HISS run on one F atom replacing one O atom in a-InGaZnO4 at a reduced density of 5.24 g/cm³, O site with Ga–O = 1.87 Å and In–O = 2.11, 2.15 Å before defect formation (remark: a learned potential made the glass; not checked against measurements; one site in one model; it settled at another place or with other bonds) finished: Fermi level, counted upwards from the conduction band minimum, at which the ion takes two electrons and parts into a neutral O vacancy and a distant ion (charge +1) = -0.13 eV